Al₅RhTi₂ in Cmmm | r²SCAN | volume 15 Å³ per atom
Mn₅Si in R32 | GGA-PBEsol | elastic constant C13 172.1 GPa | elastic constant C33 476.5 GPa | elastic constant C44 12.84 GPa | largest spin moment on one atom 0.297 μB | Poisson's ratio (Hill average) 0.435
ordered Cs₀.₅Na₀.₅H in R3m | MACE-MPA-0 (machine-learned potential) | formation energy -0.1 eV per atom
indium titanate (In₂TiO₅) in Cmcm | LAK | calculated band gap 3.3 eV
Ga₂AlPd₂Y in P3̄m1 | WC (remark: doubtful: it includes the strain energy of another functional's geometry) | formation energy -0.8 eV per atom
Ti2PtCuAl4 in Amm2 | r2SCAN+SOC | volume 15 Å³ per atom
PbBrI in R3̄m, at 3 GPa | LDA | lowest optical phonon at the zone centre (negative if imaginary) 28.63 cm⁻¹
NbScSrBaO₆ in Cm, biaxial ε∥ = +0.5%, (001) plane | evGW@r2SCAN | calculated smallest direct gap 5.277 eV
Zn₃YAs₃ in P6₃/mmc | SOGGA11 | calculated band gap 0.2 eV
NiPTe in P3m1 | BEEF-vdW | formation energy 0.0 eV per atom
K2CaSnO4 in P2/m | MACE-MPA-0+D3(BJ) (machine-learned potential) | shear modulus (Hill average) 46.97 GPa | Young's modulus (Hill average) 117.6 GPa | Poisson's ratio (Hill average) 0.252 | longitudinal speed of sound in a polycrystal 5.832 km/s | transverse speed of sound in a polycrystal 3.360 km/s | elastic Debye temperature 450.2 K
In₂YNaCl₆ in R3, same cell size and shape as NaScIn₂Cl₆ | evGW@r2SCAN | calculated band gap 6.2 eV
ordered Zn₀.₈Cd₀.₂S in I4̄m2 | PET-OMAD-S (machine-learned potential) | volume 20 Å³ per atom
MgTi₃C in Pm3̄m, same cell size and shape as Ti₃AlC | LDA (remark: without LO-TO splitting) | highest zone-center phonon frequency 728 cm⁻¹
Ge₂Si₂C in R3m, +2.4% biaxial strain parallel to (0001), zero out-of-plane strain | optB88-vdW | density of states within about 0.2 eV of the Fermi level 0.099 states/eV per atom
WSnS2Se2 in P-6m2 | rVV10 | bulk modulus 43 GPa
hafnium indium carbide MAX phase, at 12 GPa | GGA-PBEsol | resistivity at 300 K 11 μΩ cm [experiment: Hf2InC (P63/mmc) at ambient pressure: resistivity 19 μΩ cm (300 K)]
CuSrAs in P6₃/mmc | optB88-vdW | formation energy -0.9 eV per atom
manganese aluminum germanide (MnAlGe) in I4mm, same cell size and shape as MnAlSi | PET-OMat-S (machine-learned potential) (remark: without LO-TO splitting) | highest zone-center phonon frequency 428 cm⁻¹
SnCuRhMg in F4̄3m | PET-OMat-S (machine-learned potential) | volume 16 Å³ per atom
Ag₂CuAu₃ in C2/m | GGA-PBEsol | formation energy 0.0 eV per atom
GaInPAs in P3m1, biaxial ε∥ = -1.6%, (101̄0) plane | GFN1-xTB (tight binding) | energy relative to the unstrained cell 4.735 meV/atom | mean in-plane stress, positive in tension -1.945 GPa
Al₅P₂As₂Bi in R3m, biaxial ε∥ = -1%, (0001) plane | HSEsol | volume 23 Å³ per atom
AgCuCo2O4 in P-6m2 | HSE | calculated band gap 2.2 eV